compound	case	theory	remark	result
anatase (TiO₂)	Zn replacing Ti, charge -1, spin 1/2, about C2v symmetry, nucleus: Ti with 6 O at 1.84 to 2.07 Å, 2.07 Å from the atom with the most spin, mean of 2 alike	DD-PBE0 on HSE06 geometries	this charge is never the stable one	⁴⁷Ti isotropic hyperfine coupling constant 3.12 MHz; A_dip(⁴⁷Ti) (A∥ = A_iso + 2A_dip) -0.18 MHz; ⁴⁷Ti QCC 18.0 MHz; site spin magnetisation (Voronoi-cell integration) -0.022 electrons
surface formed by adsorbing HCl on bare rutile GeO₂(110) at an areal density of 5.6 nm⁻²	1.07 nm² cell	rev-vdW-DF2//r²SCAN+rVV10	sensitive to the slab's thickness	surface-modification-induced change in vacuum level relative to the electrostatic potential at the slab center 0.03 eV